Calculated properties

the reactant complex of the gas-phase reaction Al(CH3)3 + SiH3OH → Al(OSiH3)(CH3)2 + CH4, singlet; second reactant: a molecular model of a lone silanol, in its smallest model; surface modeled: silica; r2SCAN-D4//ωB97X-D3(BJ) (remark: not checked against measurements); 298 K enthalpy referenced to the isolated reactants: -67.1 kJ/mol
pre-reaction complex of the gas-phase insertion IrCl3 + SiH2 → Ir(SiH2Cl)Cl2, total spin 1; r2SCAN-D4//ωB97X-D3(BJ) (remark: not checked against measurements; strong spin-orbit coupling is left out); 298 K enthalpy referenced to the isolated reactants: -311.4 kJ/mol
encounter complex of CuCl and NH3 en route to the oxidative-addition product CuH(NH2)Cl in the gas phase, singlet state; PW6B95-D3(BJ)//ωB97X-D3(BJ) (remark: not checked against measurements); 298 K enthalpy referenced to the isolated reactants: -157.6 kJ/mol
the product complex of the gas-phase ligand exchange SnCl2 + Al(CH3)3 → Sn(CH3)Cl + Al(CH3)2Cl, singlet; PW6B95-D3(BJ)//ωB97X-D3(BJ) (remark: not checked against measurements); 298 K enthalpy referenced to the isolated reactants: -138.4 kJ/mol
post-reaction complex of the silylation MoO2I2 + Si2H6 → MoO2(SiH3)I + SiH3I in the gas phase, singlet state; PW6B95-D3(BJ)//ωB97X-D3(BJ) (remark: not checked against measurements); 298 K enthalpy referenced to the isolated reactants: 34.1 kJ/mol
gas-phase adduct of ScBr3 with SiH4 preceding the silylation step that forms Sc(SiH3)Br2 and HBr, singlet state; PBE0-D3(BJ)//ωB97X-D3(BJ) (remark: not checked against measurements); 298 K enthalpy referenced to the isolated reactants: -43.0 kJ/mol
entrance-channel complex of the gas-phase Ru(C6H6) + Si(OH)(NH2)3 → RuH(OSi(NH2)3)(C6H6) reaction, triplet; second reactant: a molecular model of a silanol on nitride; surface modeled: silicon nitride; r2SCAN-D4//ωB97X-D3(BJ) (ωB97X-V for some structures) (remark: not checked against measurements); 298 K enthalpy referenced to the isolated reactants: -129.7 kJ/mol
intermediate in the gas-phase exchange of ligands between RhCl(PF3)2 and AlH(CH3)2 to give RhH(PF3)2 and Al(CH3)2Cl, 2S+1 = 1, both reactant-side and product-side bonds present; ωB97M-V//ωB97X-D3(BJ) (remark: not checked against measurements); 298 K enthalpy referenced to the isolated reactants: -245.7 kJ/mol
reactant complex of the gas-phase reaction CoCp(CO)2 + Si(OH)4 → Co(OSi(OH)3)(CO)2 + CpH, singlet; second reactant: a molecular model of a silanol, in a model with no Si-H; surface modeled: silica; PBE0-D3(BJ)//ωB97X-D3(BJ) (remark: not checked against measurements); 298 K enthalpy referenced to the isolated reactants: -28.8 kJ/mol
complex of RuCl4 with atomic hydrogen that precedes the gas-phase abstraction yielding RuCl3 and HCl, calculated as a doublet; PBE0-D3(BJ)//ωB97X-D3(BJ) (remark: not checked against measurements; a ground state's spin is unsure; spin-contaminated); 298 K enthalpy referenced to the isolated reactants: -145.1 kJ/mol
the reactant complex of the gas-phase abstraction Pt(CH3)3Cp + OH → Pt(CH2)(CH3)2Cp + H2O, doublet; ωB97M-V//ωB97X-D3(BJ) (remark: not checked against measurements); 298 K enthalpy referenced to the isolated reactants: -15.0 kJ/mol
an intermediate of the gas-phase ligand exchange Rh(acac)(cod) + AlH3 → RhH(cod) + AlH2(acac), singlet, with both the old and the new bonds; acac: acetylacetonate, cod: 1,5-cyclooctadiene; PBE0-D3(BJ)//ωB97X-D3(BJ) (remark: not checked against measurements); 298 K enthalpy referenced to the isolated reactants: -149.1 kJ/mol
product complex of the gas-phase protolysis RhCp(CO)2 + N2H4 → Rh(NH2NH)(CO)2 + CpH, singlet state; r2SCAN-D4//ωB97X-D3(BJ) (remark: not checked against measurements); 298 K enthalpy referenced to the isolated reactants: 48.0 kJ/mol
reactant complex (RC) for TiBr4 + HN(CH3)2 → Ti(N(CH3)2)Br3 + HBr (protolysis, gas phase), singlet state; PW6B95-D3(BJ)//ωB97X-D3(BJ) (remark: not checked against measurements); 298 K enthalpy referenced to the isolated reactants: -75.0 kJ/mol
reactant complex of the gas-phase oxidative addition Ir(acac)(CO) + CH3CH2I → Ir(C2H5)(acac)I(CO), singlet; acac: acetylacetonate; ωB97M-V//ωB97X-D3(BJ) (remark: not checked against measurements); 298 K enthalpy referenced to the isolated reactants: -145.8 kJ/mol
intermediate in the insertion reaction AlH(CH3)2 + SiCl2 → Al(SiHCl2)(CH3)2 in the gas phase, singlet state, off-pathway, with both old and new bonds present; ωB97M-V//ωB97X-D3(BJ) (remark: not checked against measurements); 298 K enthalpy referenced to the isolated reactants: -123.1 kJ/mol